formula, system, theory, remark, leading-edge position of the O K-edge XAS at σ_abs = 0.25 Mb [eV], O K-edge XAS centroid (528–548 eV) [eV], photon energy of the 1st of 2 absorption maxima at the oxygen K edge [eV], energy position of oxygen K-edge XANES peak 2 of 2 [eV]
amorphous InGaZnO4 generated with a cooling rate of 3 K/ps, "O atom (neighbours Zn at 1.88 Å (which has 4 O), Ga at 1.91 Å (5 O), In at 2.09 Å (6 O)), no defects, quench #3, broadening = 1 eV, energy calibrated to expt. ZnO peak", r2SCAN with a full core hole, such values missed their lab check; a learned potential made the glass, 531.87, 538.57, 534.0, 536.5